Computed values

[r2SCAN] amorphous InGaZnO4 of low density (5.24 g/cm³), O atom (bonded to 3 In; 3.40 Å from the defect) at interstitial H (charge +1; as a hydroxyl; nearest metals Zn at 2.5 Å, Zn at 2.5 Å, In at 2.8 Å, In at 2.8 Å and Ga at 2.9 Å) (remark: not checked against measurements; a learned potential made the glass; includes a lasting rearrangement of the glass; without the cell's charged background, about 0.2 eV higher per unit of positive charge; with the core hole its sign may differ): initial-state O 1s core-level binding energy shift relative to the O average in the defect-free film = -0.21 eV, defect-induced initial-state shift in the O 1s binding energy of the same atom = 0.25 eV